Within PBE0-D3(BJ)//ωB97X-D3(BJ), the dipolar dissociation (DD) channel e⁻ + OsO4 → O⁻ + [OsO3]⁺ + e⁻ (gas phase) (remark: not checked against measurements) is found to have a 0 K thermochemical limit for the reaction of 14.25 eV.

the gas-phase electron-impact dissociative ionization e + RuI2(CO) → RuI2⁺ + CO + 2e was studied in B2GP-PLYP-D3(BJ)//ωB97X-D3(BJ) (remark: not checked against measurements; a ground state's spin is unsure), where its 0 K thermochemical limit for the reaction equals 10.35 eV.

the gas-phase dissociative electron attachment e⁻ + Fe(CO)2(NO) → Fe(CO)2 + NO⁻ was studied in ωB97M-V//ωB97X-D3(BJ) (remark: not checked against measurements; the double hybrid and the other functionals disagree; spin-contaminated), where its 0 K thermochemical limit for the reaction equals 1.83 eV.

Within ωB97M-V//ωB97X-D3(BJ), the gas-phase dissociative ionization e⁻ + GeH(vinyl) → GeH + C2H3⁺ + 2 e⁻ (remark: not checked against measurements) is found to have a 0 K thermochemical limit for the reaction of 11.60 eV.